hydroxylated (0001) surface of α-quartz SiO2 with 9.7 geminal Si-OH groups per nm², etch step (*O)SiF3 + ClF3(g) → *OClF2 + SiF4(g) (ClF3 breaking the last Si-O back bond; once the site has reacted with 1 HF), 1.44 nm² cell
functional: RPBE//r2SCAN+rVV10
remark: not checked against measurements; a better way to the gas may need less
desorption energy E_des of the volatile product: -0.07 eV

β-Si3N4(0001) (OH: 6.0 nm⁻², NH: 6.0 nm⁻²), etch step (*N)2(*NH)Si(OH) + HF(g) + NH3(g) → (*N)(*NH)SiF(OH) + *NH + NH3(g) (HF breaking the Si-N back bond (to *N), with NH3 as the proton's relay), 1.50 nm² cell
functional: HSE06-D3(BJ)//r2SCAN+rVV10 with a ωB97M-V cluster correction
remark: not checked against measurements; a better way to the gas may need less; the surface is metastable, as it has a lower form
desorption energy E_des of the volatile product: 0.32 eV

Si(111), with one F on each top Si atom, etch step (*Si)3Si• + PF5(g) → (*Si)3SiF + PF4(g) (the dangling bond taking F from PF5), 1.15 nm² cell
functional: HSE06-D3(BJ)//r2SCAN+rVV10
remark: not checked against measurements
desorption energy of the volatile product: 0.19 eV

4H-SiC(0001) with one OH on each top Si atom, reaction O-H* + SiH3(NiPr2) → O-SiH3* + HNiPr2 (first ligand exchange), 0.98 nm² cell
functional: r2SCAN+rVV10
remark: not checked against measurements; includes a rearrangement after desorption; on the hexagonally stacked one of this polytype's two terraces; the by-product is still bonded
desorption energy of the gas-phase product: -0.25 eV